Computed values

unsupported 5-cation-layer (111) slab cleaved from ferroelectric o-ZrO2 (Pca21), polar c axis, 1×2 supercell, 3 F⁻ adsorbed on the positive surface and as many O replaced by F on the negative surface per 92 Å² cell by PBEsol on r2SCAN+rVV10 geometries (remark: not checked against measurements) → ΔE_bulk of the parent phase relative to the m-phase (P21/c) 52.3 meV per cation, vacuum-level shift on going from the negatively to the positively polarised face 0.34 eV
isolated slab with 8 metal-atom layers built from bulk P42/nmc HfO2 in the (112) orientation, indexed with a = 3.6 Å, b = 3.6 Å, c = 5.2 Å, coverage of 1 H2O per 36 Å² on each surface by one-shot HSE06 on r2SCAN+rVV10 orbitals and geometries (remark: not checked against measurements) → ΔE_bulk of the parent phase relative to the m-phase (P21/c) 155.5 meV per cation